ScGaAl2O6 [R3]
functional: DFT-PBEsol
crystal density: 4.636 g/cm^3
mean nearest-neighbour distance: 1.899 Å
cell length a: 4.979 Å
lattice parameter c: 13.24 Å
avg. distance from Sc to its 6 NNs: 2.114 Å
avg. distance from Ga to its 6 NNs: 2.013 Å

ordered Al1.5Ga0.5O3 [R3, no. 146]
functional: DFT-PBEsol
crystal density: 4.631 g/cm^3
mean nearest-neighbour distance: 1.873 Å
cell length a: 4.832 Å
lattice parameter c: 13.12 Å
avg. distance from Al to its 6 NNs: 1.921 Å

Ag8SO3 [F-43m, no. 216]
functional: DFT-PBEsol
crystal density: 6.795 g/cm^3
mean nearest-neighbour distance: 2.071 Å
cell length a: 9.732 Å
avg. distance from O to its 4 NNs: 2.072 Å
avg. distance from S to its 4 NNs: 2.214 Å

In2Sc2GaAlN6 [Cm]
functional: DFT-PBEsol
crystal density: 5.173 g/cm^3
mean nearest-neighbour distance: 1.996 Å
cell length a: 12.20 Å
lattice parameter b: 3.395 Å
lattice parameter c: 7.950 Å
∠(a, c) of the conventional cell: 102.8 degrees

CuNiSeS [P3m1, no. 156]
functional: DFT-PBEsol
crystal density: 5.834 g/cm^3
mean nearest-neighbour distance: 2.241 Å
cell length a: 3.673 Å
lattice parameter c: 17.05 Å
avg. distance from S to its 4 NNs: 2.242 Å
avg. distance from Se to its 4 NNs: 2.317 Å

ordered In0.5Ga0.5Se [P1, no. 1]
functional: PBE+D3(BJ)
crystal density: 5.892 g/cm^3
mean nearest-neighbour distance: 2.542 Å
avg. distance from In to its 4 NNs: 2.688 Å
avg. distance from Ga to its 4 NNs: 2.548 Å

ordered MgGe0.5Sn0.5N2 [Pc, no. 7]
functional: DFT-PBE
crystal density: 4.664 g/cm^3
mean nearest-neighbour distance: 1.983 Å
cell length a: 5.383 Å
lattice parameter b: 6.819 Å
lattice parameter c: 5.743 Å
∠(a, c) of the conventional cell: 90.02 degrees

3C-GeC
functional: DFT-PBE
crystal density: 5.756 g/cm^3
mean nearest-neighbour distance: 1.994 Å
avg. distance from C to its 4 NNs: 1.994 Å
avg. distance from Ge to its 4 NNs: 1.994 Å

ordered Na0.5Li0.5TaO3 [R3, no. 146]
functional: DFT-PBEsol
crystal density: 6.758 g/cm^3
mean nearest-neighbour distance: 1.981 Å
cell length a: 5.278 Å
lattice parameter c: 14.90 Å
avg. distance from Ta to its 3 NNs: 1.914 Å

Ge3N2O3 [Cmcm, no. 63]
functional: DFT-PBEsol
crystal density: 5.684 g/cm^3
mean nearest-neighbour distance: 1.905 Å
cell length a: 3.705 Å
lattice parameter b: 9.630 Å
lattice parameter c: 9.626 Å
avg. distance from Ge to its 6 NNs: 1.968 Å

In2TaVO8 [Amm2]
functional: DFT-PBE
crystal density: 5.507 g/cm^3
mean nearest-neighbour distance: 1.845 Å
cell length a: 6.765 Å
lattice parameter b: 5.954 Å
lattice parameter c: 8.826 Å
avg. distance from V to its 4 NNs: 1.742 Å

ordered In0.5Ga1.5O3 [R3, no. 146]
functional: DFT-PBEsol
crystal density: 6.686 g/cm^3
mean nearest-neighbour distance: 1.956 Å
cell length a: 5.136 Å
lattice parameter c: 13.70 Å
avg. distance from Ga to its 6 NNs: 2.017 Å

ilmenite-type ZnSiO3
functional: DFT-PBEsol
crystal density: 5.200 g/cm^3
mean nearest-neighbour distance: 1.819 Å
cell length a: 4.765 Å
lattice parameter c: 13.78 Å
avg. distance from Si to its 6 NNs: 1.798 Å
lab value: density 5.253 g/cm³ (ilmenite, X-ray density, powder X-ray diffraction), a = 4.746, c = 13.757 Å (ilmenite)

ordered Hf0.5Ti0.5N [P4/mmm, no. 123]
functional: DFT-PBEsol
crystal density: 10.07 g/cm^3
mean nearest-neighbour distance: 2.185 Å
avg. distance from Hf to its 6 NNs: 2.189 Å
avg. distance from Ti to its 6 NNs: 2.189 Å

Cd4SO3 [P-43m, no. 215]
functional: DFT-PBEsol
crystal density: 6.152 g/cm^3
mean nearest-neighbour distance: 2.239 Å
cell length a: 5.229 Å
avg. distance from O to its 4 NNs: 2.208 Å
avg. distance from S to its 4 NNs: 2.455 Å

La3Te2S [I4/mmm]
functional: DFT-r2SCAN
crystal density: 6.189 g/cm^3
mean nearest-neighbour distance: 3.000 Å
cell length a: 4.450 Å
lattice parameter c: 19.08 Å
avg. distance from Te to its 6 NNs: 3.239 Å
avg. distance from S to its 6 NNs: 3.041 Å

BiSeCl [Pnma, no. 62]
functional: PBE+D3(BJ)
crystal density: 6.532 g/cm^3
mean nearest-neighbour distance: 2.838 Å
cell length a: 7.059 Å
lattice parameter b: 4.005 Å
lattice parameter c: 11.63 Å
avg. distance from Se to its 3 NNs: 2.813 Å

ordered Hf0.75Zr0.25Te1.25Se0.75 [Cm, no. 8]
functional: r²SCAN+D3(BJ)
crystal density: 7.149 g/cm^3
mean nearest-neighbour distance: 2.758 Å
cell length a: 27.42 Å
lattice parameter b: 3.891 Å
lattice parameter c: 6.726 Å
∠(a, c) of the conventional cell: 103.6 degrees

ordered Si0.25Ge0.75O2 [C2, no. 5]
functional: DFT-PBE
crystal density: 3.326 g/cm^3
cell length a: 7.205 Å
lattice parameter b: 7.196 Å
lattice parameter c: 7.203 Å
∠(a, c) of the conventional cell: 90.10 degrees
avg. distance from Si to its 4 NNs: 1.636 Å

LaYScAlO6 [I-4, no. 82]
functional: DFT-PBEsol
crystal density: 5.737 g/cm^3
mean nearest-neighbour distance: 2.005 Å
avg. distance from Al to its 6 NNs: 1.897 Å
avg. distance from Sc to its 6 NNs: 2.052 Å

CdMgZn4Se6 [P3m1, no. 156]
functional: DFT (LDA)
crystal density: 5.238 g/cm^3
mean nearest-neighbour distance: 2.445 Å
cell length a: 4.004 Å
lattice parameter c: 19.92 Å
avg. distance from Zn to its 4 NNs: 2.432 Å
avg. distance from Mg to its 4 NNs: 2.506 Å

ordered Ba1.75Sr0.25ZnS3 [Pm, no. 6]
functional: DFT-PBE
crystal density: 4.340 g/cm^3
mean nearest-neighbour distance: 2.635 Å
cell length a: 8.860 Å
lattice parameter b: 4.257 Å
lattice parameter c: 17.20 Å
∠(a, c) of the conventional cell: 90.18 degrees

HfGeW2O10 [Pmm2, no. 25]
functional: DFT-PBEsol
crystal density: 7.360 g/cm^3
mean nearest-neighbour distance: 1.849 Å
cell length a: 3.731 Å
lattice parameter b: 7.366 Å
lattice parameter c: 6.393 Å
avg. distance from Hf to its 7 NNs: 2.157 Å

ZrTi [C2/m]
functional: DFT-PBE
crystal density: 5.660 g/cm^3
mean nearest-neighbour distance: 2.985 Å
cell length a: 11.19 Å
lattice parameter b: 3.124 Å
lattice parameter c: 5.302 Å
∠(a, c) of the conventional cell: 118.3 degrees

BiSbTe2Se [R3m, no. 160]
functional: PBE+D3(BJ)
crystal density: 7.208 g/cm^3
mean nearest-neighbour distance: 2.992 Å
cell length a: 4.253 Å
lattice parameter c: 29.34 Å
avg. distance from Te to its 3 NNs: 3.084 Å
avg. distance from Se to its 3 NNs: 2.900 Å

Cd2HgS3 [Cmc21, no. 36]
functional: DFT-PBEsol
crystal density: 5.766 g/cm^3
mean nearest-neighbour distance: 2.528 Å
cell length a: 12.42 Å
lattice parameter b: 7.170 Å
lattice parameter c: 6.749 Å
avg. distance from Cd to its 4 NNs: 2.526 Å

SnSiO4 [P321]
functional: DFT-PBEsol
crystal density: 2.965 g/cm^3
mean nearest-neighbour distance: 1.751 Å
cell length a: 5.336 Å
lattice parameter c: 9.576 Å
avg. distance from Sn to its 4 NNs: 1.933 Å

Mo3Ni2 [C2/m, no. 12]
functional: DFT-PBE
crystal density: 9.800 g/cm^3
mean nearest-neighbour distance: 2.553 Å
cell length a: 12.54 Å
lattice parameter b: 4.283 Å
lattice parameter c: 2.607 Å
∠(a, c) of the conventional cell: 101.3 degrees

ordered Al0.25In0.75P0.25As0.75 [Pm, no. 6]
functional: DFT-PBEsol
crystal density: 5.006 g/cm^3
mean nearest-neighbour distance: 2.506 Å
cell length a: 6.877 Å
lattice parameter b: 4.186 Å
lattice parameter c: 7.225 Å
∠(a, c) of the conventional cell: 90.06 degrees

Al3B3N3SbP2 [P-62m]
functional: PBE+D3(BJ)
crystal density: 3.230 g/cm^3
mean nearest-neighbour distance: 1.855 Å
cell length a: 5.628 Å
lattice parameter c: 6.355 Å
avg. distance from P to its 3 NNs: 1.789 Å
avg. distance from Sb to its 3 NNs: 2.066 Å

BaSr3O4 [Pm-3m]
functional: DFT-PBE
crystal density: 5.138 g/cm^3
mean nearest-neighbour distance: 2.657 Å
cell length a: 5.313 Å
avg. distance from Ba to its 6 NNs: 2.657 Å
avg. distance from Sr to its 6 NNs: 2.657 Å

Ta2Nb2As3P [P1]
functional: DFT-PBE
crystal density: 9.679 g/cm^3
mean nearest-neighbour distance: 2.586 Å
cell length a: 4.861 Å
lattice parameter b: 4.865 Å
lattice parameter c: 6.315 Å
avg. distance from Nb to its 6 NNs: 2.613 Å